First-principles data

| Formula | Space group | System | Theory | Remark | Formation enthalpy [eV atom⁻¹] | experiment |
|---|---|---|---|---|---|---|
| hexagonal MnGa2Al6 | P-62m | P-62m-type order, 67% pairs of dissimilar atoms | PET-OMat-S (machine-learned potential) | not the ground state | 0.0 | - |
| tetragonal Sr2CaNBi | P4/mmm | - | SevenNet-0+D3(BJ) (machine-learned potential) | - | -1.0 | - |
| V6WSi | Pm-3 | - | DFT (PBEsol) | - | -0.2 | - |
| tetragonal TaNbNi | P4/nmm | - | DFT-LDA | doubtful: it includes the strain energy of another functional's geometry | -0.1 | - |
| rhombohedral Ta4ZrTe10 | R3m | - | rev-vdW-DF2 | doubtful: it includes the strain energy of another functional's geometry | -0.4 | - |
| orthorhombic Sc10Sb3P5Te2 | Amm2 | - | r2SCAN meta-GGA | - | -1.4 | - |
| tetragonal Zr6OsNi | I4/mmm | - | optPBE-vdW | doubtful: it includes the strain energy of another functional's geometry | -0.3 | - |
| cubic LiScRhPt | F-43m | - | HSE06 hybrid DFT | - | -1.0 | - |
| HfSe3 | Cmcm | - | r2SCAN+D3(BJ) | - | -1.2 | - |
| tetragonal BeCdSnO4 | P-421m | - | MACE-MPA-0 (machine-learned potential) | - | -1.7 | - |
| cubic LaCu7O12 | Im-3 | - | DFT-LDA | doubtful: it includes the strain energy of another functional's geometry | -1.2 | - |
| rhombohedral Sr3Bi2Te6 | R-3m | - | r2SCAN+D3(BJ) | - | -1.2 | - |
| B2 titanium aluminide | - | - | AM05 | - | -0.3 | TiAl (P4/mmm): formation enthalpy -75 kJ/mol, or -0.39 eV/atom |
| trigonal Ta3Ir3Cu4 | P3m1 | - | DFT-LDA | doubtful: it includes the strain energy of another functional's geometry | 0.2 | - |
| orthorhombic Ag3PtCu2Al10 | Amm2 | - | PET-MAD-S 1.6 (machine-learned potential) | - | -0.1 | - |
| rhombohedral SnGe6Se3Te4 | R3m | - | HSE06 hybrid DFT | doubtful: it includes the strain energy of another functional's geometry | -0.1 | - |